Simulation summary

Q: What does r2SCAN+rVV10 give for OsPS in P2_1/c?
A: The mass fraction released as S in the first step is 12.7 %.

Q: What does r2SCAN give for KCu2S3 in Cmcm?
A: The mass fraction released as S in the first step is 3.7 %.